Fd-3m C(110) on F-43m LuNiSb(110) by r²SCAN+rVV10 with HSE06 band edges → VBO (C − LuNiSb) -1.17 eV, CBO (C − LuNiSb) 3.79 eV
AlInAs2(100) [zincblende (110)]/ScAlN2(010) [wurtzite (10-10)] by r²SCAN+rVV10 with HSE06 band edges → VBO (AlInAs2 − ScAlN2) 1.93 eV, CBO (AlInAs2 − ScAlN2) -0.886 eV
LiF(100)/tetragonal HfO2(001) by r²SCAN+rVV10 with HSE06 band edges → VBO (LiF − HfO2) -2.08 eV, CBO (LiF − HfO2) 3.47 eV
MgRh2O4(100)/Li3TaO4(001) by r²SCAN+rVV10 with HSE06 band edges → VBO (MgRh2O4 − Li3TaO4) 0.898 eV, CBO (MgRh2O4 − Li3TaO4) -2.14 eV
LiC(101)/BaSnO3(110) by r²SCAN+rVV10 with HSE06 band edges → VBO (LiC − BaSnO3) -0.0187 eV, CBO (LiC − BaSnO3) 2.04 eV
MgMoN2(0001)/RbBr(100) by r²SCAN+rVV10 with HSE06 band edges → VBO (MgMoN2 − RbBr) 5.63 eV, CBO (MgMoN2 − RbBr) 1.55 eV
Ge(111)/HfS2(0001) by r²SCAN+rVV10 with HSE06 band edges → VBO (Ge − HfS2) 1.37 eV, CBO (Ge − HfS2) 0.195 eV
SrHBr(001)/KCl(100) by r²SCAN+rVV10 with HSE06 band edges → VBO (SrHBr − KCl) 1.81 eV, CBO (SrHBr − KCl) -0.00726 eV
SrS(100)/AlGaN2(010) [wurtzite (10-10)] by r²SCAN+rVV10 with HSE06 band edges → VBO (SrS − AlGaN2) 0.166 eV, CBO (SrS − AlGaN2) -0.807 eV
Na2PtO2(001)/tetragonal HfO2(100), coincidence cell 3 by r²SCAN+rVV10 with HSE06 band edges → VBO (Na2PtO2 − HfO2) 2.19 eV, CBO (Na2PtO2 − HfO2) -0.923 eV
CaF2(110)/SrSb2O6(11-20) by r²SCAN+rVV10 with HSE06 band edges → VBO (CaF2 − SrSb2O6) -1.89 eV, CBO (CaF2 − SrSb2O6) 2.74 eV
Si3Ge(210) [diamond structure (310)]/ThSiO4(110) by r²SCAN+rVV10 with HSE06 band edges → VBO (Si3Ge − ThSiO4) 3.94 eV, CBO (Si3Ge − ThSiO4) -2.04 eV
RbIO3(11-20)/AcOBr(001) by r²SCAN+rVV10 with HSE06 band edges → VBO (RbIO3 − AcOBr) -0.355 eV, CBO (RbIO3 − AcOBr) -1.95 eV
Fm-3m Mg2Ge(111) on P63/mmc MoTe2(0001) by r²SCAN+rVV10 with HSE06 band edges → VBO (Mg2Ge − MoTe2) 0.790 eV, CBO (Mg2Ge − MoTe2) 0.00280 eV
SrCuAs(10-10)/monoclinic Ga2O3(100) by r²SCAN+rVV10 with HSE06 band edges → VBO (SrCuAs − Ga2O3) 4.08 eV, CBO (SrCuAs − Ga2O3) 0.435 eV
Bi2Te3(0001)/Si(100), coincidence cell 4 by r²SCAN+rVV10 with HSE06 band edges → VBO (Bi2Te3 − Si) -0.342 eV, CBO (Bi2Te3 − Si) -1.20 eV